crystal, space group, functional, E_above_hull [meV/atom], atomisation energy per atom [eV atom⁻¹], ρ [g/cm3], formation energy E_f calculated with spin–orbit coupling (SOC) [eV atom⁻¹]
Sn4Ca4Sr3, Immm, r2SCAN meta-GGA, 64, 3.17, 3.91, -0.735